Computed values

Compound; Space group; System; Functional; Remark; Formation enthalpy [eV/atom]
orthorhombic TiCoNi2Al2; No. 65; -; vdW-DF2; doubtful: it includes the strain energy of another functional's geometry; -0.51
monoclinic ordered Hf0.5Ti0.5Te2; No. 10; -; optB88-vdW; -; -0.82
trigonal Sr5Ta4O15; No. 164; -; GAM; doubtful: it includes the strain energy of another functional's geometry; -2.61
monoclinic titanium orthosilicate; No. 14; -; PBEsol; -; -2.88
rhombohedral Sc4CoPd2Zn; No. 166; -; r2SCAN+rVV10; -; -0.61
monoclinic Zr2Nb2C3; No. 12; -; MS-PBEl; doubtful: it includes the strain energy of another functional's geometry; -0.78
Nb2WMo; P4/mmm; -; HSE06; doubtful: it includes the strain energy of another functional's geometry; -0.09
orthorhombic Pt4Pd5Zn; No. 47; -; HSE06; doubtful: it includes the strain energy of another functional's geometry; -0.17
orthorhombic Y5SbBi4; No. 71; -; r2SCAN+SOC; doubtful: it includes the strain energy of another functional's geometry; -1.18
monoclinic Cs2HfCl4Br2; No. 12; -; WC; doubtful: it includes the strain energy of another functional's geometry; -1.98
Li2AlGaTe2Se2; P1; -; optB88-vdW; doubtful: it includes the strain energy of another functional's geometry; -0.87
orthorhombic TaRhCu2Ni2; No. 44; -; r2SCAN+rVV10; -; -0.21
monoclinic ordered Cs0.5Rb0.5HBrCl; No. 5; -; RPA@r2SCAN; -; -1.33
V2MoGe6; C222; -; PBEsol; -; -0.25
hexagonal Zr3In; No. 194; -; PBEsol; -; -0.27
InGaTeS; Ima2; -; PBEsol; -; -0.38
monoclinic La8Al2Ge; No. 12; -; r²SCAN; -; -0.34
orthorhombic MnRh6Al5; No. 65; -; LDA; doubtful: it includes the strain energy of another functional's geometry; -0.95
Sr3Mg2Cd2La; I4mm; -; PET-MAD-S 1.6 (machine-learned potential); -; -0.20
tetragonal V2Pd3; No. 139; -; MACE-MPA-0 (machine-learned potential); -; -0.22
tetragonal HfTaSe; No. 129; 2D form, thickness 1 layer; rVV10; -; -0.62
tetragonal CoPtNi2Al2; No. 99; -; r²SCAN; -; -0.44
hexagonal V2NAs; No. 194; -; r²SCAN; -; -0.84
Y3MnAl3Si2; P-62m; -; PET-OMat-S (machine-learned potential); not the ground state; -0.63